{"formula": "self-trapped holes (a peroxide at charge +2) in amorphous InGaZnO4 (cooled at 3 K/ps)", "case": "mean over sites at the top of the valence band", "xc": "r2SCAN", "remark": "a learned potential made the glass; not checked against measurements, and a related check on crystals missed", "transition level ε(2+/0) measured down from the CBM [eV]": 1.45, "transition level ε(2+/0) measured from the VBM [eV]": 0.03}
{"formula": "CF₂ + clean bixbyite Y₂O₃(111) system", "case": "coverage 0.52 × 10¹⁴ cm⁻², molecular state", "xc": "r²SCAN+rVV10", "remark": "not checked against measurements; at best metastable, as a reacted form is lower in r2SCAN+rVV10", "E_ads (negative for stable adsorption) [eV]": -2.34}
{"formula": "dissociation of gaseous CF₃OCHF₂ into CHF₂O and CF₃", "case": "parent molecule: difluoromethyl trifluoromethyl ether", "xc": "PBE0-D3(BJ)//ωB97X-D3(BJ)", "remark": "not checked against measurements", "bond dissociation energy at 0 K [eV]": 4.21}
{"formula": "gaseous cyclopentadiene (CpH)", "case": "C atom (bonded to H and 2 C; C-C 1.35 to 1.46 Å; one of 2 alike), molecule in vacuo", "xc": "RPBE ΔSCF on r²SCAN+rVV10 geometries", "C 1s photoelectron peak position on a vacuum-referenced binding-energy scale calibrated with one experimental line [eV]": 290.25, "C 1s binding energy shift relative to C bonded to 4 H in gas-phase CH₄ [eV]": -0.59}
{"formula": "clean NiAl(110) slab", "case": "Si atom (in H7NSi3; bonded to 2 H and N, and to Ni of the surface) of reacted trisilylamine (split into H7NSi3 (on Al and Ni) and 2 × H (on Ni)), adsorbed at an areal density of 1.08/nm²", "xc": "r²SCAN ΔSCF on r²SCAN+rVV10 geometries", "remark": "its lab check passed, but had no case like this; other products may be lower", "binding energy Eb of the silicon 2p3/2 level with respect to the Fermi energy after calibration to one experimental line [eV]": 100.26}
{"formula": "the aqueous cleavage of the Si-O bond of Si(OH)3-OSi(OH)3 (a cluster model of SiO2) by HF with acetic acid", "case": "3 further explicit waters, etchant at 1 mol/L, its parts already together, a second alternative to the lowest path found, associative path", "xc": "ωB97M-V/C-PCM//B3LYP-D4", "remark": "this method missed its lab check", "Gibbs free energy barrier at 25 °C (largest rise from the reactants or any preceding minimum) [kJ/mol]": 64.4}
{"formula": "bare TiN(100)", "case": "MoO2Cl2 adsorbed on a full inhibitor layer of thiophene (bound by thiophene → C4H3S* + ½ H2; 3.9 per nm²), 1.78 nm² cell", "xc": "rev-vdW-DF2//r²SCAN+rVV10", "remark": "not checked against measurements; its electronic state is in doubt", "molecular adsorption energy (negative if bound) [eV]": -1.33}
{"formula": "interstitial H in amorphous Ga2O3", "case": "180-atom sample no. 1", "xc": "DD-PBE0 + transition-state theory with r²SCAN prefactors", "remark": "a learned potential made the glass; the activation energy is too high, to judge by measurements", "log10 of the defect diffusion coefficient in cm²/s at 100 °C, with the Fermi level at the CBM and trapping at charge -1": -31.3, "log10 of the defect diffusion coefficient in cm²/s at 200 °C, with the Fermi level at the CBM and trapping at charge -1": -24.8, "log10 of the defect diffusion coefficient in cm²/s at 300 °C, with the Fermi level at the CBM and trapping at charge -1": -20.5, "log10 of the defect diffusion coefficient in cm²/s at 400 °C, with the Fermi level at the CBM and trapping at charge -1": -17.5}